Calculated properties

(001)-oriented Cu2ZnSiTe2Se2 surface in C2, monoclinic, outermost layer half a layer of Zn, subsurface Te; r2SCAN; mean in-plane tensile surface stress: 0.1 N/m
10H-zinc(II) sulfide in P6_3mc, hexagonal, nitrogen on the sulfur site (N_S), site 2b at 1/3 2/3 0.88, in the growth that favours it most; r²SCAN with HSE06 band edges (remark: further charges may be stable); ΔEf(q = -1) with the Fermi energy at the VBM: 3.21 eV
gallium(III) arsenide, zinc-magnesium pair (Zn_Ga–Mg_Ga); HSE06 (remark: Mg_Ga–Zn_Ga(-1) may not be converged); defect magnetic moment μ in the q = -1 state: 1 μ_B
palladium selenite in C2/m, monoclinic, carbon on the oxygen site (C_O), site 4i at 0.11 0 0.87; r²SCAN+rVV10 with HSE06 band edges; transition level ε(0/-) measured from the VBM: 1.30 eV; transition level ε(0/-) measured down from the CBM: 0.89 eV
BaGeSiS4 in P21/m, Al on Si's site; r²SCAN+rVV10 with HSE06 band edges; no. of unpaired e⁻ (charge +1): 0.00; no. of unpaired e⁻ (charge 0): 1; no. of unpaired e⁻ (charge -1): 0.00
(001)-oriented Sc2MgPd4Al surface in P4/mmm, tetragonal, outermost layer half a layer of ScMg, subsurface 2 Pd; r2SCAN; mean in-plane tensile surface stress: 1.3 N/m
InxGa1−xN (x = 0.633) in P6_3mc, hexagonal, disordered solid solution; HSE06; theoretical band-gap energy (incl. SOC): 1.35 eV; theoretical Eg bowing factor: 1.07 eV
YVxCr1−xO3 (x = 0.5) in Pnma, orthorhombic, disordered solid solution; r²SCAN+U; mean V–O NN distance: 2.01 Å; mean Cr–O NN distance: 1.99 Å
CdGaSbSe in R3m, C on Sb's site; r²SCAN+rVV10 with HSE06 band edges; transition level ε(0/-) measured from the VBM: 0.03 eV; transition level ε(0/-) measured down from the CBM: 0.94 eV
monoclinic ZrO2 in P21/c, Sr on Zr's site next to Ta on Zr's site; HSE06 (remark: the host may rearrange around Sr_Zr–Ta_Zr(+1); shallow levels aren't counted); max. stable charge state: 1 e
sinoite (disilicon dinitride oxide), boron-boron pair (B_Si–B_Si); HSE06; association energy (Fermi energy at mid-gap, positive if bound): -0.87 eV; association energy (Fermi energy at the conduction band edge, positive if bound): -0.87 eV
Co2Al9 in P21/c, (111) surface, ending in Al over Al and 2 Al; r2SCAN; mean in-plane tensile surface stress: 1.2 N/m
SrCoGa in P4/nmm, tetragonal; r²SCAN+rVV10; ΔHf: -0.19 eV/atom
(10-1)-oriented Ba4Cu2O7 surface in P2_1/c, monoclinic, outermost layer Ba, subsurface O, O and CuO, from the bulk band edges; r2SCAN; valence band maximum below the vacuum level: 3.53 eV
monoclinic gallia, gallium-magnesium pair (Ga_i–Mg_Ga); HSE06; association energy (Fermi level at the host's own trapped hole's level, positive if bound): 0.95 eV; association energy (Fermi energy at mid-gap, positive if bound): 1.66 eV; association energy (Fermi energy at the conduction band edge, positive if bound): 0.47 eV; association energy (neutral defects, positive if bound): 3.86 eV
brannerite-type magnesium metavanadate in C2/m, monoclinic, chromium on the magnesium site (Cr_Mg); r²SCAN with HSE06 band edges (remark: further charges may be stable); no. of unpaired e⁻ (charge +4): 0.00; no. of unpaired e⁻ (charge +1): 3; no. of unpaired e⁻ (charge 0): 4
ordered SrSe0.2S0.8 in C2/m, monoclinic, missing strontium atom (V_Sr), site 2a at 0 0 0; r²SCAN+rVV10 with HSE06 band edges; PL FWHM (300 K, electron capture, initial charge -1): 0.38 eV
Ba2GeAs2 in P2_1/c, monoclinic, oxygen on the arsenic site (O_As), site 4e at 0.24 0.6 0.66; r²SCAN+rVV10 with HSE06 band edges; emission bandwidth at room temperature for hole capture by a center of charge 0: 0.27 eV
Sc11Nb3O24 in P1, triclinic, nitrogen on the oxygen site (N_O), site 1a at 0.59 0.66 0.62; HSE06; transition level ε(3+/2+) measured from the VBM: 1.48 eV; transition level ε(3+/2+) measured down from the CBM: 3.32 eV
Co3GaAl2 in P4/mmm, (110) surface, ending in Co3GaAl2 over Co3GaAl2; r2SCAN; outward displacement of the outermost Ga atoms relative to the slab centre: 0.20 Å; outward displacement of the outermost Al atoms relative to the slab centre: 0.04 Å; outward displacement of the outermost Co atoms relative to the slab centre: -0.04 Å
Hf3O3N2 in Cm, monoclinic, interstitial hafnium (Hf_i), in the growth that favours it most; r²SCAN with HSE06 band edges; ΔEf(q = -2) with the Fermi energy at the VBM: 11.95 eV
(100)-oriented ZrTi4N surface in C2/c, monoclinic, outermost layer half a layer of Zr, subsurface Ti; r2SCAN; outward displacement of the outermost Zr atoms relative to the slab centre: -0.18 Å
(10-1)-oriented C30H28Co2N6O10 surface in P-1, triclinic, outermost layer H (out of C3H3), subsurface O (out of CNO), half a layer of H, H, O, H (out of CH), N (out of CNO), O (out of C2O), CoH (out of CoHN2), CH (out of C3H3), C2O (out of C2H3O), 2 C, CH (out of CH2) and C, from the bulk band edges; HSE06; EA: 1.73 eV
V2IrB2 in Pnnm, orthorhombic, dilute solid solution of aluminum; r2SCAN (remark: it replaces Ir; with a chemical potential of -0.35 eV for the replaced atom); heat of solution ΔH_sol from the pure element: -0.22 eV
gallium(III) nitride, vacancy-cadmium pair (V_Ga–Cd_Ga); r2SCAN (remark: Cd_Ga–v_Ga can rearrange into a lower defect); transition level ε(2-/3-) measured from the VBM: 1.67 eV
ordered Cd0.5Zn0.5O in Pna2_1, orthorhombic, indium on the cadmium site (In_Cd); r²SCAN with HSE06 band edges (remark: Its formation energy is below zero at every Fermi level, so either the crystal takes up this defect in bulk, or a competing phase that would limit it isn't listed); transition level ε(+/0) measured from the VBM: 1.58 eV; transition level ε(+/0) measured down from the CBM: 0.02 eV
theta-Al2O3 in C2/m, Hf on Al's site next to Hf on Al's site; r2SCAN (remark: the host may rearrange around Hf_Al–Hf_Al(-1)); association energy ((Hf_Al-Hf_Al)^- from Hf_Al^- + Hf_Al^0, positive if bound): 0.93 eV
Hg2Ge2AsP3 in C2, monoclinic, missing germanium atom (V_Ge), in the growth that favours it most; r²SCAN with HSE06 band edges; energy of defect formation with the Fermi level at the gap centre: 1.10 eV
(101)-oriented rhodium dioxide surface in P4_2/mnm, tetragonal, outermost layer O, subsurface Rh; r2SCAN; magnetization integrated within the sphere around each topmost Rh atom: 0.10 μ_B
Al17O21N3 in P1, N on Al's site, site 1a at 0.74 0.37 0.51; r²SCAN with HSE06 band edges (remark: further charges may be stable); zero-phonon line for hole capture in charge state -1: 3.24 eV; Franck–Condon relaxation energy on hole trapping by the -1 charge state: 1.62 eV; mean phonon energy ħω for hole capture at q = -1: 97 meV; Huang–Rhys factor (lower bound) for hole capture in the -1 charge state: 16.6; classical nonradiative hole-trapping barrier (defect charge -1 before capture): 0.41 eV; PL band maximum ħω_max for radiative capture of a VBM hole in charge state -1: 1.62 eV
C6H6CuN8O4 in P21/c, (10-1) surface, ending in OH over N, from the bulk band edges; r²SCAN+rVV10; EA: 4.23 eV
(10-11)-oriented LiScS2 surface in R-3m, rhombohedral, outermost layer half a layer of Li, subsurface S, from the bulk band edges; r2SCAN; EA: 3.83 eV